Computed values

At the PBEsol+U level, the (110) surface of MgMnBi2S4Br2 (space group C2/m) (11.1 Å film) (remark: not the ground state) shows an ionization energy of 5.73 eV. According to r²SCAN+rVV10, the (110) surface plane of cubic Ba2PoMnO6 (space group Fm-3m) (11.6 Å thick layer) (remark: not the ground state) has an ionization energy of 4.46 eV. At the r²SCAN level, the (010) surface plane of orthorhombic SrLaAuSTe2 (space group Cmcm) (14.4 Å thick layer) shows an ionization energy of 3.83 eV. At the r²SCAN level, the (010) surface plane of orthorhombic tin oxide (SnO) (space group P212121) (10.9 Å thick layer) shows an ionization energy of 5.14 eV. Measurements on SnO (P4/nmm) find an ionisation energy of 4.65 eV (film, p-type, measured in air, photoelectron spectroscopy in air).